Within rSCAN, a Ga dopant on a Sn site in rhombohedral Ca1 F6 Sn1 [R-3, no. 148] (on 1 of 4 sublattice sites) (remark: doubtful: it includes the strain energy of another functional's geometry) is found to have a substitution energy of 3.4 eV.
Within LDA, a Sn dopant on an Y site (site 1 of 2) in rhombohedral In1 N4 Y3 [R-3m, no. 166] (on 1 of 12 sublattice sites) (remark: doubtful: it includes the strain energy of another functional's geometry) is found to have a substitution energy of 4.6 eV.
An Al dopant on a Ga site in cubic Be4 Ga1 Re1 [F-43m, no. 216] (on 1 of 4 sublattice sites) was studied in PET-MAD-S 1.6 (machine-learned potential), where its substitution energy equals -0.8 eV.
A Cd dopant on an Al site in cubic aluminium nitride (AlN) [F-43m, no. 216] (on 1 of 27 sublattice sites) was studied in PET-OMat-S (machine-learned potential), where its substitution energy equals 5.5 eV.
A F dopant on an O site in delafossite copper indium oxide [R-3m, no. 166] (on 1 of 14 sublattice sites) was studied in PBE+D3(BJ) (remark: doubtful: it includes the strain energy of another functional's geometry), where its substitution energy equals 0.2 eV.
A Hf dopant on a Nb site (14-fold site) in monoclinic Mo4 Nb2 Ti1 [Cm, no. 8] (on 1 of 8 sublattice sites) was studied in PET-OMAD-S (machine-learned potential), where its substitution energy equals 0.3 eV.
Within PBEsol, a N dopant on an O site in rutile tin(IV) oxide [P4_2/mnm, no. 136] (doped at 1 in 16, biaxially strained by -0.8% in the (001) plane) is found to have a substitution energy of 4.6 eV.
An I dopant on a S site in a sheet of ordered GeS0.25Se0.75 (on 1 of 4 sublattice sites) was studied in MS2 (remark: doubtful: it includes the strain energy of another functional's geometry), where its substitution energy equals 1.0 eV.
A Li dopant on a Mg site in orthorhombic Al2 Cu1 Mg1 [Cmcm, no. 63] (on 1 of 12 sublattice sites) was studied in r2SCAN, where its substitution energy equals -0.1 eV.
Within PBE+D3(BJ), a Te dopant on a Sb site in zincblende gallium(III) antimonide [F-43m, no. 216] (on 1 of 16 sublattice sites) (remark: doubtful: it includes the strain energy of another functional's geometry) is found to have a substitution energy of 0.3 eV.
Within r2SCAN, an Al dopant on a Si site in monoclinic ordered Ge0.75Si0.25O2 [C2/m, no. 12] (on 1 of 4 sublattice sites) is found to have a substitution energy of 1.0 eV.
An O dopant on a N site (site 1 of 4) in orthorhombic In1 N6 Sc5 [Cmmm, no. 65] (on 1 of 12 sublattice sites) was studied in MACE-MPA-0 (machine-learned potential), where its substitution energy equals -3.2 eV.
A N dopant on an O site in tetragonal C1 In2 La6 O1 [P4/mmm, no. 123] (on 1 of 4 sublattice sites) was studied in PBE, where its substitution energy equals 2.8 eV.
S substituting for Se (site 1 of 3) in In2Ga2Se3Te [P3m1] (1 in 12) was studied in LDA (remark: doubtful: it includes the strain energy of another functional's geometry), where its substitution energy equals -0.3 eV.
Ga substituting for Pt in SnPtS4 [P3m1] (1 in 4) was studied in rev-vdW-DF2, where its substitution energy equals 0.2 eV.
An As dopant on a Te site (site 2 of 2) in rhombohedral Sb2 Se2 Sn1 Te2 [R3m, no. 160] (on 1 of 8 sublattice sites) was studied in PET-MAD-S 1.6 (machine-learned potential) (remark: doubtful: it includes the strain energy of another functional's geometry), where its substitution energy equals 0.4 eV.